DFT results

According to HSE06 at r2SCAN's lattice, O on N's site next to S on N's site in BN [F-43m] (charge 0, Cs symmetry) has a mean separation of the defect's oxygen atom from 2 neighbouring boron atoms of 1.459 Å.